Relaxed structures from a DFT study of Ni on Si's site at the Si core of the basal 90° Shockley partial in SiC (P63mc)

They can include metastable forms and reference structures, such as a clean host or a free molecule. Learned potentials proposed many of the starting structures, and made any amorphous part.

The defect in the dipole's cell (C448NiSi447, charge -1, net moment 1 μB), relaxed in r2SCAN:
896
Lattice="19.5304 -20.1947 -1.4829 17.7455 20.1947 1.5496 0 0 12.3107" pbc="T T T"
C 7.011 -2.978 -0.083
Si 5.332 -2.253 -0.102
C 19.098 -17.97 -0.029
Si 20.895 -17.347 -0.032
C 20.981 -15.452 -0.008
C 15.687 -15.424 -0.006
Si 17.457 -14.803 -0.003
Si 22.773 -14.828 -0.002
C 17.498 -12.908 0.016
C 22.813 -12.923 0.023
Si 15.734 -12.278 0.018
Si 21.039 -12.287 0.022
Si 26.388 -12.315 0.046
C 10.428 -10.413 0.026
C 15.736 -10.396 0.035
C 21.052 -10.391 0.04
Si 13.962 -9.78 0.035
Si 19.271 -9.76 0.041
Si 24.618 -9.748 0.048
C 8.648 -7.949 0.006
Si 10.421 -7.357 0.039
C 31.811 -5.322 0.028
Si 6.934 -4.852 -0.032
Si 28.186 -4.582 0.041
C 33.73 -2.811 -0.002
C 28.179 -2.631 0.013
Si 31.953 -2.145 -0.012
C 26.398 -10.399 0.051
C 13.942 -7.899 0.053
C 19.251 -7.863 0.06
C 24.615 -7.833 0.062
C 29.972 -7.829 0.051
Si 15.697 -7.259 0.061
Si 21.024 -7.23 0.064
Si 26.4 -7.179 0.063
C 10.413 -5.507 0.063
C 15.646 -5.374 0.084
C 20.971 -5.339 0.083
C 26.385 -5.263 0.075
Si 12.14 -4.819 0.085
Si 17.395 -4.727 0.088
Si 22.742 -4.691 0.088
C 12.085 -2.933 0.132
C 17.281 -2.835 0.11
C 22.629 -2.798 0.112
Si 15.485 -2.219 0.122
Si 20.803 -2.187 0.11
Si 26.272 -2.078 0.113
C 15.26 -0.334 0.149
C 20.591 -0.304 0.127
Si 18.782 0.323 0.122
Si 10.321 -2.407 0.157
C 25.987 -0.199 0.24
Si 13.432 0.278 0.197
Si 24.121 0.384 0.159
C 9.898 -0.574 0.453
C 8.31 -0.558 1.101
C 4.435 -2.875 1.449
Si 7.89 -2.391 1.442
C 2.929 -0.318 1.415
C 29.681 -0.219 1.414
Si 4.756 0.292 1.367
C 4.936 2.183 1.431
Si 6.776 2.767 1.439
Si 18.24 -17.334 1.514
C 23.655 -15.472 1.533
C 18.327 -15.441 1.532
Si 14.83 -14.776 1.535
Si 20.106 -14.813 1.535
Si 7.766 -7.349 1.539
C 7.779 -5.493 1.522
C 31.008 -2.772 1.538
Si 2.71 -2.213 1.453
Si 34.663 -2.184 1.531
Si 29.227 -2.023 1.511
C 34.873 -0.291 1.497
Si 36.674 0.332 1.505
Si 31.401 0.379 1.463
C 31.586 2.273 1.518
Si 33.348 2.879 1.523
Si 28.172 3.026 1.537
C 6.819 4.675 1.494
Si 29.943 5.45 1.548
Si 10.429 10.438 1.543
C 15.799 12.309 1.531
C 21.099 12.284 1.535
Si 17.582 12.933 1.528
Si 22.871 12.888 1.536
Si 12.24 12.975 1.528
C 17.642 14.825 1.507
C 22.908 14.765 1.512
Si 14.093 15.488 1.506
Si 19.432 15.453 1.502
C 19.552 17.35 1.471
Si 17.805 17.996 1.474
C 14.857 -12.891 1.555
C 20.15 -12.913 1.557
C 25.487 -12.947 1.577
Si 13.09 -12.272 1.556
Si 18.381 -12.284 1.558
Si 23.711 -12.296 1.568
C 13.088 -10.403 1.571
C 18.388 -10.394 1.577
C 23.725 -10.391 1.583
Si 11.313 -9.806 1.568
Si 16.613 -9.765 1.578
Si 21.942 -9.754 1.583
Si 27.291 -9.747 1.593
C 11.302 -7.943 1.578
C 16.589 -7.874 1.597
C 21.929 -7.85 1.6
C 27.296 -7.822 1.599
Si 13.054 -7.298 1.594
Si 18.353 -7.243 1.602
Si 23.709 -7.208 1.603
Si 29.081 -7.171 1.59
C 13.02 -5.423 1.62
C 18.297 -5.354 1.622
C 23.669 -5.309 1.62
C 29.096 -5.245 1.58
Si 9.542 -4.917 1.603
Si 14.754 -4.752 1.628
Si 20.057 -4.713 1.626
Si 30.926 -4.661 1.566
Si 25.453 -4.641 1.62
C 19.939 -2.82 1.646
C 25.367 -2.739 1.646
Si 18.132 -2.202 1.649
Si 23.508 -2.156 1.65
C 10.511 2.085 1.649
C 15.943 2.201 1.647
C 21.26 2.23 1.636
C 26.432 2.396 1.643
Si 12.306 2.769 1.647
Si 17.707 2.837 1.635
Si 23 2.876 1.635
C 12.238 4.671 1.603
C 17.617 4.726 1.608
C 22.926 4.761 1.605
C 28.173 4.885 1.561
Si 8.626 5.286 1.561
Si 14.022 5.331 1.602
Si 19.383 5.364 1.603
Si 24.671 5.431 1.593
C 8.636 7.218 1.555
C 13.992 7.238 1.578
C 19.34 7.258 1.581
C 24.644 7.303 1.578
C 29.954 7.324 1.566
Si 12.204 7.864 1.569
Si 17.56 7.879 1.577
Si 22.872 7.894 1.578
Si 28.179 7.92 1.567
C 12.206 9.776 1.551
C 17.55 9.771 1.557
C 22.856 9.768 1.562
Si 15.776 10.408 1.551
Si 21.089 10.397 1.556
Si 26.398 10.381 1.567
C 9.558 -3.086 1.667
C 14.654 -2.859 1.659
Si 12.87 -2.26 1.68
C 17.928 -0.316 1.662
C 23.269 -0.275 1.682
Si 16.114 0.309 1.678
Si 21.45 0.34 1.659
C 12.58 -0.377 1.763
Si 10.707 0.185 1.892
Si 26.701 0.559 1.868
Si 7.491 0.207 2.749
Si 28.868 0.557 2.835
C 5.618 -0.359 2.878
Si 20.897 -17.346 3.047
Si 6.934 -4.852 3.046
C 7.01 -2.978 2.994
Si 5.331 -2.253 2.976
C 32.262 -0.263 3.009
Si 2.068 0.321 2.963
Si 34.039 0.348 3.04
C 7.684 2.105 2.968
C 2.238 2.213 2.985
Si 4.051 2.825 2.979
Si 5.928 5.332 3.035
C 14.974 14.84 3.047
C 20.288 14.808 3.046
Si 22.068 15.423 3.042
Si 16.774 15.467 3.043
C 16.893 17.363 3.018
C 19.102 -17.97 3.05
C 20.982 -15.451 3.07
C 15.689 -15.423 3.071
Si 17.459 -14.802 3.074
Si 22.773 -14.828 3.076
C 17.499 -12.907 3.094
C 22.813 -12.922 3.101
Si 15.735 -12.276 3.096
Si 21.04 -12.287 3.1
Si 26.388 -12.315 3.123
C 10.429 -10.411 3.105
C 15.736 -10.395 3.113
C 21.052 -10.391 3.118
C 26.398 -10.398 3.129
Si 13.962 -9.779 3.114
Si 19.272 -9.76 3.119
Si 24.619 -9.747 3.126
C 8.648 -7.949 3.084
C 13.942 -7.899 3.131
C 19.251 -7.863 3.138
C 24.616 -7.831 3.139
C 29.973 -7.829 3.13
Si 10.421 -7.356 3.117
Si 15.697 -7.259 3.139
Si 21.024 -7.23 3.142
Si 26.4 -7.175 3.14
C 10.413 -5.506 3.14
C 31.814 -5.321 3.109
Si 28.183 -4.569 3.113
C 33.739 -2.814 3.078
C 28.172 -2.603 3.083
Si 31.969 -2.144 3.062
C 34.206 2.24 3.059
C 29.013 2.41 3.064
Si 9.545 2.692 3.139
Si 30.767 2.946 3.058
C 9.528 4.625 3.118
C 14.938 4.709 3.147
C 20.279 4.737 3.145
C 25.544 4.837 3.137
C 30.813 4.823 3.083
Si 11.321 5.296 3.132
Si 16.712 5.353 3.142
Si 22.035 5.381 3.14
Si 27.3 5.474 3.099
C 11.311 7.219 3.11
C 16.672 7.251 3.119
C 21.996 7.269 3.119
C 27.292 7.336 3.107
Si 9.53 7.865 3.095
Si 14.885 7.872 3.114
Si 20.221 7.883 3.117
Si 25.52 7.915 3.114
C 9.537 9.786 3.083
C 14.882 9.771 3.093
C 20.207 9.768 3.098
C 25.51 9.777 3.107
Si 13.104 10.416 3.087
Si 18.438 10.404 3.092
Si 23.737 10.388 3.099
C 13.126 12.326 3.071
C 18.456 12.3 3.071
C 23.738 12.261 3.08
Si 14.918 12.946 3.067
Si 20.233 12.919 3.069
C 15.646 -5.374 3.162
C 20.971 -5.338 3.16
C 26.385 -5.256 3.151
Si 12.14 -4.819 3.163
Si 17.395 -4.727 3.165
Si 22.743 -4.69 3.164
C 12.085 -2.933 3.21
C 17.281 -2.834 3.187
C 22.63 -2.796 3.185
Si 10.321 -2.407 3.235
Si 15.486 -2.219 3.199
Si 20.804 -2.186 3.184
Si 26.238 -2.071 3.194
C 15.26 -0.334 3.226
C 20.596 -0.302 3.196
Si 18.784 0.323 3.195
Si 24.073 0.37 3.25
C 13.248 2.17 3.198
C 18.611 2.215 3.176
C 23.869 2.261 3.183
Si 15.023 2.817 3.181
Si 20.365 2.85 3.171
Si 25.574 2.972 3.169
C 25.858 -0.22 3.34
Si 13.432 0.278 3.274
C 9.898 -0.574 3.531
C 8.31 -0.558 4.179
C 29.634 -0.187 4.42
Si 4.755 0.293 4.445
C 4.435 -2.875 4.527
Si 7.89 -2.391 4.52
Si 2.71 -2.213 4.531
C 2.927 -0.318 4.494
Si 31.417 0.384 4.524
C 4.936 2.183 4.509
Si 6.776 2.767 4.517
C 19.552 17.35 4.549
C 18.003 19.892 4.527
Si 18.239 -17.334 4.592
C 23.655 -15.472 4.611
C 18.326 -15.441 4.61
Si 14.829 -14.778 4.613
Si 20.106 -14.813 4.613
C 14.856 -12.893 4.632
C 20.15 -12.913 4.635
Si 13.09 -12.272 4.634
Si 18.381 -12.284 4.636
Si 23.711 -12.296 4.645
C 13.088 -10.404 4.649
Si 11.313 -9.805 4.646
Si 7.767 -7.349 4.617
C 7.779 -5.493 4.6
Si 30.924 -4.657 4.643
C 31 -2.759 4.614
Si 34.668 -2.184 4.61
Si 29.211 -2.039 4.582
C 34.887 -0.291 4.584
Si 36.681 0.333 4.588
C 31.588 2.277 4.592
Si 33.357 2.881 4.6
Si 28.169 3.025 4.609
C 6.819 4.675 4.572
C 28.176 4.877 4.627
Si 8.626 5.286 4.639
Si 29.946 5.452 4.624
C 8.635 7.218 4.633
C 29.953 7.324 4.642
Si 12.204 7.864 4.647
Si 28.179 7.924 4.645
C 12.207 9.776 4.629
C 17.55 9.771 4.634
C 22.855 9.769 4.64
Si 10.429 10.438 4.621
Si 15.776 10.408 4.629
Si 21.088 10.398 4.634
Si 26.397 10.382 4.644
C 15.799 12.309 4.609
C 21.098 12.285 4.612
Si 17.583 12.933 4.606
Si 22.87 12.888 4.613
Si 12.242 12.975 4.608
C 17.643 14.825 4.585
C 22.907 14.765 4.59
Si 14.097 15.486 4.584
Si 19.432 15.453 4.58
Si 17.806 17.996 4.552
C 25.487 -12.947 4.655
C 18.388 -10.394 4.654
C 23.724 -10.39 4.661
Si 16.613 -9.765 4.656
Si 21.942 -9.755 4.661
Si 27.291 -9.747 4.671
C 11.303 -7.942 4.656
C 16.589 -7.874 4.675
C 21.928 -7.851 4.678
C 27.296 -7.82 4.676
Si 13.055 -7.298 4.672
Si 18.353 -7.242 4.679
Si 23.708 -7.208 4.681
Si 29.08 -7.169 4.666
C 13.02 -5.423 4.697
C 18.297 -5.354 4.7
C 23.666 -5.31 4.698
C 29.093 -5.238 4.654
Si 9.542 -4.917 4.681
Si 14.754 -4.752 4.706
Si 20.057 -4.712 4.703
Si 25.449 -4.643 4.699
C 9.558 -3.086 4.745
C 14.654 -2.859 4.737
C 19.94 -2.819 4.722
C 25.354 -2.746 4.729
Si 18.132 -2.201 4.726
Si 23.495 -2.154 4.731
C 17.93 -0.315 4.738
Si 21.43 0.339 4.744
C 10.511 2.085 4.726
C 15.942 2.201 4.724
C 21.251 2.23 4.715
C 26.43 2.393 4.709
Si 12.306 2.769 4.724
Si 17.707 2.836 4.712
Si 22.99 2.877 4.713
C 12.238 4.671 4.681
C 17.617 4.725 4.685
C 22.921 4.763 4.683
Si 14.023 5.331 4.679
Si 19.383 5.364 4.68
Si 24.664 5.434 4.671
C 13.993 7.238 4.656
C 19.34 7.258 4.659
C 24.641 7.306 4.655
Si 17.56 7.879 4.655
Si 22.869 7.896 4.656
Si 12.87 -2.26 4.758
C 12.581 -0.377 4.84
C 23.225 -0.277 4.773
Si 16.114 0.309 4.755
Si 26.634 0.545 4.929
Si 10.707 0.185 4.97
Si 7.491 0.207 5.826
Si 28.833 0.552 5.897
C 5.618 -0.36 5.955
Si 2.067 0.321 6.044
C 7.684 2.105 6.046
C 19.096 -17.97 6.13
Si 20.894 -17.347 6.126
C 20.98 -15.452 6.149
C 15.685 -15.425 6.148
Si 6.934 -4.852 6.124
C 7.011 -2.978 6.072
Si 5.331 -2.253 6.054
Si 31.963 -2.147 6.142
C 32.242 -0.263 6.08
Si 34.032 0.348 6.116
C 2.237 2.213 6.065
C 34.204 2.24 6.138
C 29.004 2.401 6.13
Si 4.051 2.825 6.057
Si 30.763 2.942 6.134
Si 5.928 5.332 6.113
C 13.127 12.326 6.149
C 18.456 12.3 6.149
Si 14.919 12.945 6.145
Si 20.233 12.919 6.147
C 14.975 14.84 6.127
C 20.287 14.808 6.124
Si 22.068 15.423 6.12
Si 16.776 15.466 6.121
C 16.895 17.362 6.098
Si 17.457 -14.804 6.152
Si 22.772 -14.828 6.154
C 17.497 -12.908 6.172
C 22.813 -12.923 6.179
Si 15.733 -12.278 6.174
Si 21.039 -12.288 6.178
Si 26.388 -12.315 6.201
C 10.429 -10.413 6.182
C 15.736 -10.396 6.191
C 21.051 -10.392 6.196
C 26.398 -10.398 6.206
Si 13.962 -9.78 6.192
Si 19.271 -9.761 6.197
Si 24.618 -9.748 6.203
C 8.648 -7.949 6.162
C 13.942 -7.899 6.208
C 19.251 -7.863 6.215
C 24.615 -7.832 6.217
C 29.973 -7.828 6.206
Si 10.421 -7.356 6.194
Si 15.697 -7.259 6.217
Si 21.023 -7.23 6.219
Si 26.4 -7.177 6.218
C 10.413 -5.506 6.218
C 15.647 -5.374 6.24
C 20.97 -5.338 6.238
C 26.383 -5.258 6.229
C 31.812 -5.318 6.185
Si 12.14 -4.819 6.24
Si 17.395 -4.727 6.243
Si 22.74 -4.691 6.242
Si 28.18 -4.573 6.189
C 33.734 -2.812 6.155
C 28.167 -2.604 6.155
Si 9.545 2.692 6.217
Si 20.361 2.851 6.25
Si 25.569 2.975 6.241
C 9.528 4.625 6.196
C 14.938 4.709 6.224
C 20.277 4.738 6.224
C 25.543 4.838 6.209
C 30.81 4.819 6.158
Si 11.321 5.296 6.21
Si 16.713 5.352 6.22
Si 22.033 5.382 6.218
Si 27.3 5.469 6.174
C 11.311 7.219 6.188
C 16.672 7.251 6.197
C 21.995 7.269 6.198
C 27.293 7.332 6.182
Si 9.53 7.865 6.172
Si 14.886 7.872 6.191
Si 20.221 7.884 6.195
Si 25.52 7.915 6.191
C 9.536 9.786 6.161
C 14.882 9.771 6.171
C 20.207 9.768 6.176
C 25.51 9.777 6.184
Si 13.105 10.416 6.165
Si 18.438 10.404 6.17
Si 23.737 10.387 6.176
C 23.738 12.261 6.157
C 12.085 -2.933 6.287
C 17.282 -2.834 6.265
C 22.623 -2.798 6.266
Si 10.321 -2.407 6.312
Si 15.486 -2.219 6.277
Si 20.799 -2.186 6.265
Si 26.227 -2.074 6.271
C 15.262 -0.333 6.304
C 20.582 -0.302 6.281
Si 18.778 0.323 6.277
Si 24.049 0.37 6.327
C 13.248 2.17 6.276
C 18.608 2.215 6.255
C 23.865 2.262 6.256
Si 15.024 2.817 6.259
C 25.832 -0.221 6.417
Si 13.432 0.278 6.351
C 9.898 -0.574 6.608
C 8.31 -0.558 7.256
C 29.615 -0.201 7.45
Si 4.756 0.292 7.523
C 4.436 -2.875 7.605
Si 7.89 -2.391 7.598
Si 2.71 -2.213 7.609
C 2.929 -0.318 7.572
Si 31.396 0.383 7.6
C 4.936 2.183 7.587
Si 6.776 2.767 7.594
C 6.819 4.675 7.65
C 19.552 17.35 7.628
Si 17.806 17.996 7.632
C 18.002 19.892 7.611
Si 18.23 -17.336 7.672
C 23.655 -15.472 7.688
C 18.322 -15.443 7.688
Si 14.825 -14.781 7.691
Si 20.104 -14.814 7.691
C 14.855 -12.895 7.709
C 20.149 -12.914 7.712
C 25.487 -12.947 7.732
Si 13.089 -12.275 7.712
Si 18.379 -12.285 7.714
Si 23.71 -12.296 7.723
C 13.088 -10.405 7.726
C 18.388 -10.394 7.732
C 23.724 -10.391 7.738
Si 11.313 -9.807 7.724
Si 16.612 -9.766 7.734
Si 21.941 -9.755 7.738
Si 27.291 -9.748 7.748
C 11.303 -7.944 7.734
Si 7.767 -7.35 7.694
Si 13.054 -7.298 7.749
Si 29.079 -7.171 7.743
C 7.779 -5.493 7.677
C 29.091 -5.242 7.73
Si 30.921 -4.659 7.722
C 30.993 -2.761 7.692
Si 34.659 -2.183 7.691
Si 29.202 -2.05 7.659
C 34.863 -0.29 7.667
Si 36.67 0.333 7.669
C 31.58 2.274 7.667
Si 33.35 2.879 7.678
Si 28.163 3.022 7.688
C 28.176 4.873 7.701
Si 8.626 5.286 7.716
Si 24.665 5.435 7.748
Si 29.945 5.449 7.703
C 8.635 7.218 7.71
C 13.992 7.238 7.733
C 19.34 7.258 7.737
C 24.642 7.306 7.732
C 29.953 7.322 7.719
Si 12.204 7.864 7.725
Si 17.56 7.879 7.733
Si 22.87 7.896 7.733
Si 28.179 7.921 7.723
C 12.206 9.776 7.706
C 17.55 9.771 7.712
C 22.855 9.769 7.718
Si 10.429 10.438 7.698
Si 15.776 10.408 7.707
Si 21.088 10.398 7.711
Si 26.398 10.381 7.722
C 15.799 12.309 7.687
C 21.099 12.285 7.69
Si 17.583 12.933 7.685
Si 22.871 12.888 7.691
Si 12.241 12.976 7.685
C 17.643 14.825 7.664
C 22.907 14.765 7.668
Si 14.096 15.487 7.662
Si 19.432 15.453 7.658
C 16.589 -7.875 7.752
C 21.928 -7.851 7.755
C 27.295 -7.822 7.754
Si 18.353 -7.243 7.757
Si 23.707 -7.209 7.759
C 13.02 -5.423 7.775
C 18.297 -5.354 7.778
C 23.665 -5.311 7.776
Si 9.542 -4.917 7.758
Si 14.754 -4.752 7.783
Si 20.057 -4.712 7.782
Si 25.446 -4.646 7.778
C 9.558 -3.086 7.822
C 14.654 -2.859 7.814
C 19.939 -2.819 7.803
C 25.349 -2.747 7.807
Si 12.87 -2.26 7.836
Si 18.132 -2.201 7.806
Si 23.491 -2.155 7.81
C 17.928 -0.315 7.819
Si 16.113 0.309 7.834
Si 21.426 0.339 7.825
C 10.512 2.085 7.804
C 15.942 2.202 7.803
C 21.25 2.23 7.793
C 26.422 2.399 7.778
Si 12.306 2.768 7.802
Si 17.706 2.836 7.791
Si 22.99 2.878 7.79
C 12.238 4.671 7.759
C 17.617 4.726 7.764
C 22.921 4.764 7.76
Si 14.023 5.331 7.757
Si 19.383 5.365 7.759
C 12.581 -0.377 7.918
C 23.22 -0.277 7.856
Si 10.707 0.185 8.047
Si 26.618 0.549 7.983
Si 7.491 0.207 8.904
Si 28.81 0.537 8.941
C 5.619 -0.36 9.033
C 7.011 -2.978 9.15
Si 5.332 -2.253 9.131
Si 2.067 0.32 9.119
C 7.685 2.105 9.124
C 2.237 2.212 9.142
Si 4.051 2.825 9.134
C 19.096 -17.971 9.205
Si 20.893 -17.347 9.202
C 20.98 -15.452 9.226
C 15.68 -15.428 9.227
Si 17.452 -14.806 9.231
Si 22.772 -14.828 9.231
C 17.496 -12.91 9.249
C 8.648 -7.95 9.239
Si 6.934 -4.852 9.201
C 33.723 -2.807 9.233
C 28.152 -2.627 9.226
Si 31.945 -2.143 9.228
C 32.187 -0.256 9.178
Si 34 0.349 9.203
C 34.189 2.239 9.219
C 28.998 2.386 9.199
Si 30.751 2.937 9.213
C 30.807 4.815 9.235
Si 5.928 5.332 9.19
Si 9.53 7.865 9.25
C 9.536 9.786 9.238
C 14.882 9.771 9.249
Si 13.104 10.417 9.243
Si 18.438 10.404 9.248
C 13.126 12.328 9.226
C 18.457 12.3 9.227
C 23.739 12.261 9.235
Si 14.918 12.946 9.223
Si 20.233 12.919 9.225
C 14.973 14.842 9.205
C 20.288 14.808 9.202
Si 22.068 15.423 9.198
Si 16.774 15.467 9.199
C 16.889 17.365 9.176
C 22.813 -12.923 9.256
Si 15.732 -12.279 9.252
Si 21.039 -12.288 9.255
Si 26.388 -12.315 9.278
C 10.429 -10.414 9.259
C 15.735 -10.397 9.268
C 21.051 -10.392 9.273
C 26.398 -10.399 9.284
Si 13.962 -9.78 9.269
Si 19.271 -9.761 9.275
Si 24.618 -9.749 9.281
C 13.942 -7.899 9.286
C 19.251 -7.863 9.293
C 24.614 -7.834 9.295
C 29.972 -7.829 9.283
Si 10.421 -7.357 9.272
Si 15.697 -7.259 9.294
Si 21.023 -7.23 9.297
Si 26.398 -7.18 9.296
C 10.413 -5.507 9.296
C 15.646 -5.374 9.318
C 20.97 -5.338 9.316
C 26.379 -5.265 9.307
C 31.809 -5.318 9.264
Si 12.14 -4.819 9.318
Si 17.395 -4.727 9.321
Si 22.742 -4.691 9.322
Si 28.174 -4.582 9.265
C 17.281 -2.834 9.343
C 22.627 -2.797 9.348
Si 20.802 -2.186 9.345
Si 26.23 -2.077 9.345
C 18.611 2.215 9.334
C 23.867 2.264 9.331
Si 9.545 2.692 9.295
Si 15.023 2.817 9.337
Si 20.364 2.851 9.329
Si 25.571 2.98 9.314
C 9.528 4.625 9.274
C 14.938 4.709 9.302
C 20.279 4.738 9.303
C 25.544 4.84 9.285
Si 11.321 5.296 9.288
Si 16.712 5.353 9.298
Si 22.035 5.382 9.297
Si 27.305 5.463 9.254
C 11.31 7.219 9.265
C 16.672 7.251 9.275
C 21.996 7.269 9.276
C 27.294 7.329 9.258
Si 14.885 7.872 9.269
Si 20.221 7.883 9.273
Si 25.521 7.912 9.268
C 20.207 9.768 9.253
C 25.511 9.775 9.262
Si 23.738 10.386 9.254
C 12.085 -2.933 9.365
Si 10.321 -2.407 9.39
Si 15.486 -2.219 9.355
C 15.26 -0.333 9.382
C 20.588 -0.302 9.365
Si 13.432 0.278 9.43
Si 18.78 0.323 9.357
Si 24.058 0.374 9.403
C 13.248 2.17 9.354
C 25.845 -0.217 9.485
C 9.899 -0.574 9.686
C 8.31 -0.558 10.334
C 29.505 -0.238 10.477
C 2.929 -0.318 10.648
Si 4.756 0.292 10.6
Si 18.232 -17.336 10.746
C 4.436 -2.875 10.682
Si 7.89 -2.391 10.675
Si 2.71 -2.213 10.686
Si 29.171 -2.056 10.736
C 34.868 -0.291 10.735
Si 36.671 0.332 10.741
Si 31.308 0.396 10.714
C 4.936 2.183 10.664
Si 6.776 2.767 10.672
C 6.819 4.675 10.727
C 17.642 14.825 10.741
C 22.908 14.765 10.745
Si 14.092 15.49 10.74
Si 19.432 15.453 10.736
C 19.551 17.35 10.705
Si 17.805 17.996 10.708
C 18.002 19.892 10.685
C 23.655 -15.472 10.766
C 18.323 -15.443 10.765
Si 14.821 -14.783 10.771
Si 20.104 -14.814 10.768
C 14.855 -12.895 10.788
C 20.149 -12.914 10.79
C 25.487 -12.947 10.81
Si 13.089 -12.275 10.789
Si 18.38 -12.285 10.791
Si 23.71 -12.296 10.801
C 13.087 -10.405 10.803
C 18.388 -10.394 10.809
C 23.724 -10.391 10.816
Si 11.313 -9.807 10.801
Si 16.612 -9.766 10.811
Si 21.942 -9.755 10.816
Si 27.291 -9.748 10.826
C 11.302 -7.944 10.811
C 16.589 -7.875 10.83
C 21.928 -7.851 10.833
C 27.295 -7.823 10.831
Si 7.767 -7.35 10.772
Si 13.054 -7.298 10.827
Si 18.353 -7.243 10.835
Si 23.708 -7.209 10.837
Si 29.079 -7.172 10.821
C 7.779 -5.493 10.755
C 29.09 -5.245 10.808
Si 9.542 -4.917 10.836
Si 30.917 -4.657 10.8
C 30.982 -2.758 10.774
Si 34.659 -2.183 10.766
C 31.554 2.277 10.755
C 26.423 2.402 10.845
Si 33.332 2.875 10.761
Si 28.177 2.98 10.791
C 12.238 4.671 10.836
C 17.617 4.726 10.841
C 22.925 4.763 10.839
C 28.177 4.859 10.776
Si 8.626 5.286 10.794
Si 14.022 5.331 10.835
Si 19.383 5.365 10.837
Si 24.671 5.431 10.828
Si 29.941 5.441 10.783
C 8.635 7.218 10.788
C 13.992 7.238 10.811
C 19.34 7.258 10.815
C 24.644 7.303 10.811
C 29.953 7.318 10.797
Si 12.204 7.864 10.802
Si 17.56 7.879 10.81
Si 22.871 7.894 10.811
Si 28.18 7.919 10.799
C 12.206 9.776 10.784
C 17.55 9.771 10.79
C 22.856 9.768 10.795
Si 10.429 10.438 10.776
Si 15.776 10.408 10.784
Si 21.089 10.397 10.789
Si 26.398 10.38 10.8
C 15.799 12.309 10.765
C 21.099 12.284 10.768
Si 17.583 12.933 10.762
Si 22.871 12.888 10.769
Si 12.24 12.976 10.763
C 13.02 -5.423 10.853
C 18.297 -5.355 10.856
C 23.668 -5.31 10.854
Si 14.754 -4.752 10.861
Si 20.057 -4.713 10.859
Si 25.451 -4.645 10.857
C 9.558 -3.086 10.9
C 14.654 -2.859 10.892
C 19.939 -2.82 10.881
C 25.364 -2.743 10.889
Si 12.87 -2.26 10.913
Si 18.131 -2.201 10.883
Si 23.503 -2.155 10.89
C 17.927 -0.316 10.897
C 23.249 -0.275 10.94
Si 16.113 0.309 10.912
Si 21.441 0.339 10.907
C 10.511 2.085 10.882
C 15.942 2.201 10.88
C 21.258 2.23 10.872
Si 12.306 2.769 10.88
Si 17.707 2.837 10.869
Si 22.999 2.878 10.869
C 12.58 -0.377 10.996
Si 26.698 0.571 10.994
Si 10.707 0.185 11.125
Si 7.491 0.207 11.982
C 5.619 -0.36 12.11
Ni 28.743 0.453 12.086
C 32.213 -0.263 12.229
Si 2.067 0.321 12.196
C 7.685 2.105 12.201
C 2.237 2.212 12.218
Si 4.051 2.825 12.212
Si 34.01 0.347 12.265
C 34.194 2.238 12.291
C 28.968 2.416 12.323
Si 30.719 2.921 12.309
C 30.805 4.813 12.319
Si 5.928 5.331 12.268
Si 27.31 5.461 12.328
C 11.31 7.218 12.343
C 27.296 7.328 12.336
Si 9.53 7.865 12.327
Si 14.885 7.872 12.347
Si 25.523 7.912 12.346
C 9.536 9.786 12.316
C 14.882 9.771 12.326
C 20.207 9.768 12.331
C 25.511 9.775 12.34
Si 13.104 10.416 12.32
Si 18.438 10.404 12.325
Si 23.739 10.386 12.332
C 13.126 12.326 12.303
C 18.457 12.3 12.304
C 23.739 12.26 12.313
Si 14.917 12.946 12.3
Si 20.233 12.919 12.302
C 14.973 14.842 12.281
C 20.288 14.808 12.279
Si 22.068 15.423 12.275
Si 16.773 15.467 12.276
C 16.89 17.364 12.251
C 13.248 2.17 12.431
C 18.612 2.215 12.411
C 23.883 2.265 12.411
Si 9.545 2.692 12.372
Si 15.023 2.817 12.414
Si 20.366 2.851 12.405
Si 25.591 2.969 12.401
C 9.528 4.625 12.351
C 14.937 4.709 12.38
C 20.279 4.738 12.379
C 25.552 4.833 12.367
Si 11.321 5.296 12.365
Si 16.712 5.353 12.375
Si 22.036 5.381 12.374
C 16.672 7.251 12.352
C 21.997 7.268 12.353
Si 20.222 7.883 12.35
C 18.002 19.891 13.76
